DFT results

CaF₂ (111), reaction Ca(CH3)* + F* + Al(CH3)3(g) → Ca(CH3)2* + AlF(CH3)2(g) at a top Ca atom (originally bonded to 7 F), lateral cell area of 1.52 nm² by rev-vdW-DF2//r2SCAN+rVV10 (remark: not checked against measurements) -> ligand uptake energy (negative = exothermic) 1.05 eV
Si substituting for Cu at the coincidence interface of Al-terminated θ-CuAl2(001) with O-terminated α-quartz SiO2(0001), solute on an Cu site, 2.3 Å from the interface, 1.08 nm²/solute, 3:5 matched surface cells, rotated 15°, SiO₂ strained by 3.5%/-0.4% by r2SCAN (remark: not checked against measurements; an idealized interface, with no sites tried inside the SiO2; the partner has distorted) -> energy of the segregated solute minus that of the solute on a substitutional site in bulk CuAl₂ -0.22 eV
InGaZnO₄ in the amorphous phase, Ga atom (bonded to 4 O; 2.88 Å from the defect) at interstitial H (charge +1; as a hydroxyl; nearest metals In at 2.3 Å, Ga at 2.4 Å, In at 2.5 Å, Ga at 2.6 Å and Ga at 2.9 Å) by LAK on r2SCAN geometries (remark: such values missed their lab check; a learned potential made the glass) -> nuclear quadrupole coupling constant C_Q of ⁷¹Ga -13.0 MHz
a-HfO₂ with an OH site density of 6.7 sites/nm², reaction O-H* + HfCp2Me2 → O-Hf(C5H5)Me2* + CpH (HfCp2Me2 = bis(cyclopentadienyl)dimethylhafnium) at a full inhibitor layer of acetylacetone (enol) (bound by Hacac + OH* → C5H7O2* + H2O; 3.3 per nm²), lateral cell area: 1.19 nm² by rev-vdW-DF2//r2SCAN+rVV10 (remark: not checked against measurements; from a constrained structure, not a true saddle; one patch of a glass that a learned potential made) -> ΔE_TS (vs. separated reactants) 3.72 eV, activation barrier from the adsorbed state 4.28 eV, ΔE_TS, inhibited minus uninhibited surface, each at its best site 3.49 eV
splitting of the Ti–N bond of Ti(OH)₃-NH₂ (a molecular model of the oxidised surface of titanium nitride) on reaction with H₃PO₄ in water, 3 additional explicit water molecules, 1 M etchant, pathway in which the metal first binds the incoming group by ωB97M-V/C-PCM//B3LYP-D4 (remark: this method missed its lab check; the change with temperature is unreliable; the metal has fewer neighbors than in many solids, so may react far more easily than its film; the metal may hold too few waters; ωB97M-V's barriers on metals are below measured ones) -> log10 of the reaction rate per bond in 1/s from the Eyring equation at 80 °C with 1 M etchant 6.8, log10 of the reaction rate per bond in 1/s from the Eyring equation at 160 °C with 1 M etchant 7.9
anatase-type TiO₂ with Ti-site co-doping by 1 Zn and 2 Sb per 8 formula units, minimum-energy configuration among those examined, symmetry P2, at zero applied stress by HSE06 on r2SCAN+rVV10 geometries (remark: not checked against measurements) -> calculated VBM–CBM gap 3.83 eV
RuCl₂(CO)₃* → RuCl₂(CO)₂* + CO* on Al-terminated RuAl(100) by rev-vdW-DF2 (remark: it probably has a faster way to split) -> Ru-C bond length in the transition state (breaking bond) 2.59 Å, TS imaginary mode frequency with a frozen slab (absolute value) 62 cm⁻¹, net QTAIM charge on the adsorbate in the transition state -2.93 e, zero-point energy correction to the forward activation energy -0.02 eV
single gas-phase pair of neutral Cl and Pd atoms, lowest-energy electronic solution found, classical scattering integral over the repulsive part of the pair potential, energy as E_CM by scalar-relativistic Hartree-Fock (remark: not checked against measurements) -> momentum-transfer cross section at 100 eV 3.79 Å², momentum-transfer cross section at 300 eV 2.36 Å², momentum-transfer cross section at 1000 eV 1.27 Å², momentum-transfer cross section at 3000 eV 0.618 Å²
splitting of surface-bound C₂H₂ into 2 surface-bound CH fragments on aluminum-terminated Al₃Ti(110) by optB88-vdW//rev-vdW-DF2 (remark: not checked against measurements) -> reaction energy E_rxn, non-interacting separate adsorbates 0.13 eV
amorphous Al₂O₃ surface with F at an areal density of 7.2 atoms/nm², surface Al atom (bonded to F and 4 O, and to F of the adsorbate; 1.7 Å below the adsorbate-free surface's top heavy atom) beside intact adsorbed HF, adsorbate coverage of 0.90 per nm² by PBEsol ΔSCF on r2SCAN+rVV10 geometries (remark: its lab check passed, but had no case like this; one small patch, and a learned potential made the glass; the surface is metastable, as it has a lower form; at best metastable, as a reacted form is lower; a bond of the surface opens) -> Al 2p3/2 core-level shift with respect to the substrate line 0.87 eV
elementary step SiClN(CH₃)₂* + * → SiN(CH₃)₂* + Cl* on Mo₃Si(110) with Si termination by harmonic transition-state theory on r2SCAN+rVV10//rev-vdW-DF2 (remark: the same calculation in rev-vdW-DF2 missed its lab check on barriers) -> 200 °C forward rate constant, log10(k/s⁻¹) 6.8, 300 °C forward rate constant, log10(k/s⁻¹) 8.1, 400 °C forward rate constant, log10(k/s⁻¹) 9.1, log10 of the reverse rate constant in s⁻¹ at 300 °C, per site at unit coverages 10.7
gas-phase dissociative electron attachment e⁻ + GeMe3Et → GeMe3⁻ + C2H5 by ωB97M-V//ωB97X-D3(BJ) (remark: not checked against measurements) -> 0 K thermochemical threshold energy 2.05 eV
gas-phase dissociative ionization e⁻ + B(vinyl)3 → B(vinyl)2 + C2H3⁺ + 2 e⁻ by PBE0-D3(BJ)//ωB97X-D3(BJ) (remark: not checked against measurements) -> 0 K thermochemical threshold energy 13.04 eV
In₂O₃ in the amorphous phase, O atom (bonded to 3 In; 2.04 Å from the defect) at interstitial H (charge -1; as a hydroxyl; nearest metals In at 2.7 Å, In at 2.7 Å, In at 2.8 Å, In at 3.0 Å and In at 3.1 Å) by LAK on r2SCAN geometries (remark: such values missed their lab check; a learned potential made the glass; it may ionize in a larger cell; metals trap two of the electrons, and in HSE06 such forms are almost never as stable as charge +1) -> electric quadrupole coupling constant C_Q of the O-17 nucleus 3.53 MHz
reaction Ru(Me-amd)2* + O* → Ru(CH3NC(CH2)NCH3)(Me-amd)* + OH* on Ru(10-11), Me-amd: N,N'-dimethylacetamidinate by rev-vdW-DF2 (remark: this method puts whole depositions too far uphill) -> reaction energy E_rxn, non-interacting separate adsorbates 0.14 eV
Nb in No. 229, Ca replacing Nb at the coherent twin interface with (112) twin plane, after shear displacement parallel to the boundary plane, starting from the ideal structure by RPBE on r2SCAN geometries (remark: not checked against measurements; the reference site may not be converged) -> segregation energy at the site closest to the fault plane (negative = bound) -0.220 eV
MFM capacitor at 0 V (ferroelectric: tetragonal P4mm PbTiO₃ (001), both electrodes: Pt (001)), 13 cation planes thick, ending in PbO, fcc Pt strained to fit the film, abrupt single-domain model by LDA on r2SCAN+rVV10 geometries (remark: not checked against measurements) -> out-of-plane electric field E_z inside the film (negative if antiparallel to P) -1.4 MV/cm
the gas-phase dissociation Rh(MeCp)(cod)⁻ → Rh(cod) + MeCp⁻, cod: 1,5-cyclooctadiene by ωB97M-V//ωB97X-D3(BJ) (remark: not checked against measurements; the ion is at best metastable) -> dissociation energy at 0 K 2.00 eV
single gas-phase pair of neutral Na and Cr atoms, unrestricted formalism, lowest electronic state obtained by scalar-relativistic r2SCAN -> expectation value of the S² operator with the atoms 1 Å apart 3.81, expectation value of the S² operator with the atoms 1.1 Å apart 3.81, expectation value of the S² operator with the atoms 1.2 Å apart 8.83, expectation value of the S² operator with the atoms 1.3 Å apart 8.87, expectation value of the S² operator with the atoms 1.4 Å apart 8.90, expectation value of the S² operator with the atoms 1.5 Å apart 8.92
removal of one chlorine atom from an isolated Mo(CF₃)Cl₅ molecule to leave Mo(CF₃)Cl₄ by r2SCAN-D4//ωB97X-D3(BJ) (remark: not checked against measurements) -> ΔE_diss(0 K) 1.78 eV
amorphous ternary oxide containing indium and gallium in a mole ratio of 1 to 1, In atom (neighbours O at 2.13, 2.14, 2.14, 2.15, 2.21 and 2.42 Å; nearest metal Ga at 2.93 Å; 4.98 Å from the defect) at an O vacancy (charge +1; the missing O was bonded to 1 In and 2 Ga; nearest metals Ga at 1.7 Å, In at 1.9 Å, Ga at 2.5 Å, Ga at 3.3 Å and In at 3.4 Å) by r2SCAN (remark: not checked against measurements; a learned potential made the glass; this method's Ga and In couplings were 30 to 70% too small in two measured radicals; the isotropic part lacks core polarization; this form is never the stable one in HSE06) -> ¹¹⁵In Fermi contact hyperfine coupling 56.0 MHz, smallest-magnitude eigenvalue of the In-115 hyperfine matrix 54.0 MHz, principal ¹¹⁵In hyperfine coupling constant of intermediate magnitude 54.3 MHz, ¹¹⁵In HFCC (largest-magnitude principal component) 59.7 MHz
hexagonal GeO₂, Asᵢ by DD-RSH-CAM (remark: a lower state may be missing; an unsure finite-size correction; the carriers may be the host's own; a charge may not be stable; the host's gap may be too wide; this method missed its lab check) -> (5+/3+) transition level above the valence band 2.08 eV, (5+/3+) transition level below the conduction band 6.59 eV
electron-attachment-induced cleavage of vapor-phase BH₂F into neutral BHF and the atomic hydrogen anion by r2SCAN-D4//ωB97X-D3(BJ) (remark: not checked against measurements) -> 0 K thermochemical threshold energy 3.55 eV
Cu(100) (clean surface), reaction BuSH → SBu* + H* (by S-H scission; BuSH = butanethiol), lateral cell area 1.01 nm², under 10 Pa of gas by transition-state theory on r2SCAN+rVV10 (remark: this method missed its lab check on sticking probabilities; assumes that the H is carried off) -> base-10 logarithm of the per-site net rate in s⁻¹ at 150 °C, assuming no competing reactions 4.4, base-10 logarithm of the per-site net rate in s⁻¹ at 250 °C, assuming no competing reactions 4.4, base-10 logarithm of the per-site net rate in s⁻¹ at 350 °C, assuming no competing reactions 4.3, base-10 logarithm of the per-site net rate in s⁻¹ at 450 °C, assuming no competing reactions 4.3
dissociation of C₂H₂* into CHC* and H* on the Al-terminated θ-CuAl₂(001) surface precovered with 13.7 O atoms/nm², simulation cell of 1.46 nm² in the surface plane by harmonic transition-state theory on optB88-vdW//rev-vdW-DF2 (remark: the same calculation in rev-vdW-DF2 missed its lab check on clean surfaces' barriers; the surface itself rearranges; the layer rearranges into a lower form than its reference; the layer has a lower arrangement that the search missed; counts from the reactant's rearranged layer; may include a further rebuilding of the surface) -> log10 of the reverse rate constant in s⁻¹ at 300 °C, per site at unit coverages -8.2
wurtzite-type Al₀.₆₇Sc₀.₃₃N with gadolinium substituted on 2.08% of the cation sites, 0 GPa, one Al₃₁Sc₁₆GdN₄₈ quasirandom supercell, spatially uniform +P to −P switching through P6_3/mmc by LDA (remark: the same calculation in r2SCAN+rVV10 missed its lab check; real films switch at far lower fields) -> homogeneous-switching coercive field from the path's steepest slope, forward 8.7 MV/cm, homogeneous-switching coercive field from the path's steepest slope, backward 9.1 MV/cm
CCCHO/Mo(110) by RPBE//rev-vdW-DF2 (remark: the same calculation in rev-vdW-DF2 missed its lab check) -> formation energy w.r.t. CH₄(g) + H₂O(g) + H₂(g) 3.60 eV
gaseous SnCl2(OH2), name: aquadichlorotin by ωB97X-D3(BJ) -> vibrational zero-point energy 0.739 eV, lowest harmonic vibrational frequency 111 cm⁻¹, highest harmonic frequency 3825 cm⁻¹
hexagonal La₂O₃, Zr_La, total magnetic moment 0 μB for q = +1 and 1 μB for q = 0, metastable configuration at q = +1 by r2SCAN -> ΔQ (+1/0) 2.62 amu^½ Å, largest atom displacement on changing charge state, +1/0 0.13 Å
beta-Si3N4 in P63/m, Zr on Si's site, in its lowest form at each charge by HSE06 (remark: the supercell may bias an open shell's anisotropy; not checked against measurements) -> formation energy shift per percent of tensile biaxial (001) strain, q = -1, at E_F = E_V -277 meV/%, dE_f/dε for uniaxial stress ∥ [100] (ε > 0 in tension, q = -1, E_F = E_VBM, min. over orientations) -165 meV/%, max ∂E_form/∂ε for [100] uniaxial stress, tension positive, maximum taken over orientations, charge state q = -1, ε_F = VBM -30 meV/%
pristine TiN(100), Zr atom (bonded to 3 N and 5 C, and to N of the surface) of intact adsorbed ZrCp(NMe2)3, adsorbate coverage of 0.86 per nm² by r2SCAN+rVV10 -> shortest Zr–N bond length 2.20 Å, maximum Zr–N bond length 2.33 Å, shortest Zr–C bond length 2.63 Å, maximum Zr–C bond length 2.67 Å, r(Zr_ads–N_surf) 2.39 Å, height h above the top non-H atom of the adsorbate-free slab 2.6 Å
the reaction SiHCl2* → SiHCl* + Cl* on Si-terminated tetragonal MoSi2(112) by r2SCAN+rVV10//rev-vdW-DF2 (remark: the same calculation in rev-vdW-DF2 missed its lab check; no saddle, as the path falls straight to the products) -> ΔE_max of the proposed path vs. adsorbed reactant 0.21 eV